Q: What does rev-vdW-DF2 on r2SCAN+rVV10 geometries give for the reaction Si-O + CH3OH → Si-OCH3 + H-O of one molecule with one Si-O bond in amorphous SiOCN (hydrogen content 11 at.%, cell composition Si40O40N18C10H14) (on average for 3 bonds taken as representative) (remark: barely checked against measurements; the glass is a bond-switching model; probably about 0.2 eV too low, to judge by coupled cluster on molecules; at some sites the attacked bond doesn't fully break; at some sites a higher saddle may lie on the way)?
A: The transition state energy E_TS (referenced to the free gas and pristine glass) is 2.20 eV and the activation energy relative to the molecule's lowest-energy state next to the bond is 2.72 eV.

Q: What does rev-vdW-DF2//r2SCAN+rVV10 give for the reaction O-InMe2* + H → O-InMe* + CH4 (ligand's removal by a hydrogen atom; following O-H* + InMe3 → O-InMe2* + CH4; the grafted In is bonded to one O and one OH of the surface) on α-cristobalite SiO2(101) with 4.9 single silanols per nm² (1.63 nm² cell) (remark: not checked against measurements; a lower path may exist)?
A: The E(TS) − E(separated reactants) is -0.28 eV, the E(TS) − E(adsorbed products) is 1.87 eV and the overall activation energy (maximum energy increase from any state to any later state, including desorption) is 0.16 eV.

Q: What does PBE0-D3(BJ) on r2SCAN+rVV10 geometries give for the reaction W-O + NH3 → W-NH2 + H-O of one molecule with one W-O bond in amorphous WO3 (lowest found in a search over such bonds) (remark: barely checked against measurements; a learned potential made the glass; its cells are open ones, with large voids; probably about 0.2 eV too low, to judge by coupled cluster on molecules; the search is unsure in glasses with a metal)?
A: The transition state energy E_TS (referenced to the free gas and pristine glass) is -0.88 eV.

Q: What does PBE0-D3(BJ) on r2SCAN+rVV10 geometries give for the reaction Si-O + CH3OH → Si-OCH3 + H-O of one molecule with one Si-O bond in OH-containing amorphous SiO2 (OH/Si molar ratio 1/6, cell composition Si36O75H6) (single typical site: bond length 1.64 Å, Si under attack with 4 O neighbors, departing O with 2 Si neighbors and a bond angle of 132°) (remark: barely checked against measurements; the glass is a bond-switching model; probably about 0.2 eV too low, to judge by coupled cluster on molecules; leaves out any barrier to the bond's final parting; includes a lasting rearrangement of the glass)?
A: The transition state energy E_TS (referenced to the free gas and pristine glass) is 1.68 eV.